formula, space group, system, method, ²⁷Al quadrupolar coupling constant [MHz], ∫(ρ↑ − ρ↓) dV over the atom's Voronoi cell [electrons]
α-aluminum(III) oxide, No. 167, "complex of interstitial Cu and a C substitutional on O, charge +1, spin 1, about C1 symmetry, nucleus: Al with 5 O at 1.84 to 2.10 Å and 1 C at 1.97 Å, 1.97 Å from the atom with the most spin", PBEsol on HSE06 geometries, -9.66, 0.032
aluminium nitride, -, "complex of the N vacancy and a Ga substitutional on Al, charge +2, spin 1/2, about Cs symmetry, nucleus: Al with 3 N at 1.83 to 1.84 Å, 3.39 Å from the atom with the most spin, mean of 2 alike", PBEsol on HSE06 geometries, 23.8, 0.175